Calculated properties

We ran r2SCAN on monoclinic Sr3Pd3Ga2Sn (space group Cm) and found that its density of states within about 0.4 eV of the Fermi level is 0.404 states/eV per atom and its energy relative to the Amm2 order is -8.920 meV/atom.

When orthorhombic ordered Sn0.5Ge0.5AlP2 (space group Amm2) (Amm2 ordered phase, 100% dissimilar pairs) is calculated with HSE06, the density of states within about 0.4 eV of the Fermi level is 0.144 states/eV per atom.

When CaRhAs (space group P213) is calculated with vdW-DF-cx, the density of states within about 0.4 eV of the Fermi level is 0.349 states/eV per atom.

When orthorhombic Ba2AgAuIn (space group Pmmn) is calculated with SCAN+rVV10, the density of states within about 0.4 eV of the Fermi level is 0.595 states/eV per atom.

When tetragonal ZrPt2In (space group P4/mmm) is calculated with r2SCAN, the density of states within about 0.4 eV of the Fermi level is 0.639 states/eV per atom and the energy relative to the Fm-3m order is 153.5 meV/atom.

We ran PBEsol on monoclinic WMo2TaO8 (space group P2/m) (strained +3.38% in shear between [100] and [001]) and found that its density of states within about 0.4 eV of the Fermi level is 0.415 states/eV per atom, its energy relative to the unstrained cell is 12.49 meV/atom and its shear stress is 10.74 GPa.

We ran r2SCAN on rhombohedral Mn2Ti3GaS8 (space group R-3m) (lattice parameters set to Mn2Cr3GaS8 values) and found that its density of states within about 0.4 eV of the Fermi level is 0.504 states/eV per atom, its spin polarisation near the Fermi level is 56.73 % and its largest spin moment on one atom is 4.214 μB.

When trigonal Fe2Co3Al (space group P-3m1) is calculated with r2SCAN, the density of states within about 0.4 eV of the Fermi level is 0.227 states/eV per atom, the spin polarisation near the Fermi level is 35.18 % and the largest spin moment on one atom is 2.978 μB.

We ran PBEsol on KRbCd2Ru2Cl12 (space group C2) and found that its density of states within about 0.4 eV of the Fermi level is 0.506 states/eV per atom, its spin polarisation near the Fermi level is -64.58 % and its largest spin moment on one atom is 0.754 μB.

When monoclinic CoPt2Ni8 (space group C2/m) is calculated with HSE06, the density of states within about 0.4 eV of the Fermi level is 0.344 states/eV per atom, the spin polarisation near the Fermi level is -35.62 % and the largest spin moment on one atom is 2.181 μB.

We ran PBEsol on orthorhombic AgAuAl (space group Amm2) and found that its density of states within about 0.4 eV of the Fermi level is 0.245 states/eV per atom and its energy relative to the Fmm2 order is 7.391 meV/atom.

When orthorhombic MoAs (space group Cmcm) (lattice parameters set to NbAs values) is calculated with HSE06, the density of states within about 0.4 eV of the Fermi level is 0.516 states/eV per atom.

We ran LDA (VWN) on tetragonal GdLa3O (space group P4/mmm) and found that its density of states within about 0.4 eV of the Fermi level is 1.403 states/eV per atom and its largest spin moment on one atom is 7.114 μB.

We ran rVV10 on Ti3Pd4Si4 (space group Immm) (remark: doubtful: the average over energy may be far from the value at the Fermi level itself, and can even change the other way) and found that its density of states within about 0.4 eV of the Fermi level is 0.602 states/eV per atom.

When orthorhombic In5AlP3Sb3 (space group Amm2) (lattice parameters set to In5AlAs3Sb3 values) is calculated with HSE06 (remark: doubtful: a control may not isolate what it is meant to, or may not be quite as described), the density of states within about 0.4 eV of the Fermi level is 0.316 states/eV per atom.

When trigonal Al2BN2As (space group P3m1) (lattice parameters set to Al2BN2P values) is calculated with PBEsol, the density of states within about 0.4 eV of the Fermi level is 0.206 states/eV per atom.